Simulation summary

## Si-I, N$_{\mathrm{Si}}$–Ni$_{\mathrm{i}}$ center, Cs geometry, charge q = +1
r2SCAN results
remark: the structure may be metastable in r2SCAN; further local modes may be missing
mean distance from N to 3 Si neighbours (for the defect's N, 64-site cell, one k-point): 1.925 Å
net spin moment: 0 μB